r²SCAN gives orthorhombic IrO₂Cl (Cmcm) an E_f of -0.59 eV atom⁻¹.

r²SCAN gives Ta₂AlC MAX phase (P6₃/mmc) an E_f of -0.59 eV atom⁻¹.

r2SCAN+rVV10 predicts that tetragonal Li₃AgTe₂ (P4̄m2) has an E_f of -0.89 eV atom⁻¹.

r²SCAN gives NaAgO (Cmme) an E_f of -0.88 eV atom⁻¹.

r2SCAN+D4 predicts that monoclinic Hg₂SbF₆ (C2/m) has an E_f of -2.03 eV atom⁻¹.

r2SCAN+rVV10 predicts that trigonal Sr₂(CN₂)F₂ (P3̄m1) has an E_f of -2.41 eV atom⁻¹.

r2SCAN+rVV10 predicts that tetragonal CsInSi₂S₆ (I4/mcm) has an E_f of -0.56 eV atom⁻¹.

r²SCAN gives tetragonal SnWO₄ (I4₁/a) an E_f of -1.95 eV atom⁻¹. In the lab, SnWO4 (phase not stated) shows a formation enthalpy of -1163 kJ/mol (298 K).